Computed values

1. CuAu-ordered Ga0.5Al0.5As, Al-site Rh (RhAl), an ordered alloy: r2SCAN meta-GGA distance from the Rh atom to its nearest neighbour, As (charge -2) 2.41 Å, displacement of the Rh atom from the lattice site (charge -2) 0.16 Å